## BiTi7 (I4/mmm, tetragonal), neutral Ti on the Bi site (TiBi), 32-atom host supercell, Bi-rich regime
PBEsol results
formation energy: 0.88 eV

## AlNiPd4P (P4/mmm, tetragonal), neutral vacant Ni site (VNi), pure-element reservoirs, 28-atom supercell
PBEsol results
formation energy: 0.98 eV

## TiNi2Al (P63/mmc), neutral Ti-on-Ni antisite, 32-atom cell, from the pure elements
AM05 results
remark: doubtful: it includes the strain energy of another functional's geometry
formation energy: 1.99 eV

## Ca3LaPt8 (P3m1), neutral Ca vacancy (next to 4 Ca and 12 Pt), 36-atom cell, from the pure elements
PBEsol results
formation energy: 2.58 eV